First-principles data

crystal  system  functional  remark  result
hydroxylated α-quartz SiO₂(10-10) with 7.6 vicinal silanols nm⁻²  etch step (*O)2SiF2 + H2O(g) → (*O)SiF2(OH) + *OH (H2O breaking the Si-O back bond; once the site has reacted with 1 HF), periodic slab with a lateral area of 1.31 nm²  rev-vdW-DF2//r2SCAN+rVV10  r2SCAN+rVV10 missed its lab check on barriers; a higher saddle may lie on the way  Ea (from the adsorbed state) 1.23 eV; transition-state energy relative to the separated reactants 0.53 eV; backward barrier 0.99 eV
Ge(110) surface with all other surface sites capped by H  reaction I* + H* → HI(g) (recombinative desorption) at two bonded surface atoms (Ge-I and Ge-H), 1.36 nm² slab cell  RPBE//r2SCAN+rVV10  r2SCAN+rVV10 missed its lab check on barriers  forward activation energy 1.68 eV; reverse activation energy from the adsorbed products 0.04 eV; overall activation energy, largest rise from any state to a later one, with desorption included 1.68 eV
otherwise clean Si(001)-2×1  reaction SbH2* → SbH* + H* (decomposition of an adsorbed fragment; the group's H moves to a surface Si atom that is three or more bonds from its site, and its Sb atom bonds to a surface Si atom that is bonded to its site) at the two atoms of one dimer (Si-SbH2 and Si-H), 2.36 nm² cell  r2SCAN+rVV10  this method missed its lab check on barriers; a bare dimer is flat rather than buckled in some state; a spin crossing wasn't calculated; its electronic state is in doubt; the forward barrier counts from a state in which a bond has already changed  Ea (relative to an intermediate) 0.70 eV; reverse barrier from an intermediate 0.70 eV
NH₂/NH-terminated β-Si₃N₄(0001) (6.0 and 6.0 nm⁻², respectively)  reaction N-H* + In(acac)3 → N-In(acac)2* + Hacac (first ligand exchange), periodic cell with a 1.50 nm² cross section  HSE06-D3(BJ)//r2SCAN+rVV10 with a ωB97M-V cluster correction  r2SCAN+rVV10 missed its lab check on barriers; a higher saddle may lie on the way; no saddle was found  activation energy Ea measured from the adsorbed state 1.81 eV; overall activation energy (maximum energy increase from any state to any later state, including desorption) 1.81 eV
otherwise H-covered Al0.5Ga0.5N(0001)  reaction NH2* + H* → NH3(g) (recombinative desorption) at two neighbouring top atoms (Ga-NH2 and Ga-H), H on three top atoms in four, 1.02 nm² cell  HSE06-D3(BJ)//r2SCAN+rVV10  r2SCAN+rVV10 missed its lab check on barriers; one random arrangement of the alloy; the surface rearranged as it relaxed  forward barrier relative to the initial state of the path 1.92 eV; reverse activation energy relative to the adsorbed products 0.56 eV; overall activation energy (maximum energy increase from any state to any later state, including desorption) 3.29 eV
Si₀.₅Ge₀.₅(100)-2×1 capped with one H per dimer atom  etch step H2O2(g) → H2O (near the surface, with no covalent bond to it) + O (on the site's own Ge and its neighbour Si), with the surface's Ge-Si (the named bond) parted (the first reaction of H2O2 near the Ge-Si dimer bond of (*Si)2(*SiH)GeH), near the site: one Si atom starts bonded to H at 1.49, Ge at 2.38, Ge at 2.39, Ge at 2.44 Å, 1.22 nm² cell  r2SCAN+rVV10  this method missed its lab check on barriers; another bond may react more easily; one random arrangement of the alloy  Ea from the adsorbed state 0.68 eV; transition-state energy relative to the separated reactants 0.42 eV; barrier height for the reverse reaction 5.16 eV; overall activation energy, taken as the largest climb from any state to a later one 0.68 eV
clean amorphous Al₂O₃ surface  ligand transfer O* + COCl2 → O-COCl* + Cl*, which hands Cl to a top Al atom (originally bonded to 3 O), lateral cell area of 1.11 nm²  HSE06-D3(BJ)//r2SCAN+rVV10  not checked against measurements; a higher saddle may lie on the way; one patch of a glass that a learned potential made; the ligand ends on another atom; the saddle covers only a later part of the step  Ea from the adsorbed state 0.61 eV; transition-state energy relative to the separated reactants -1.04 eV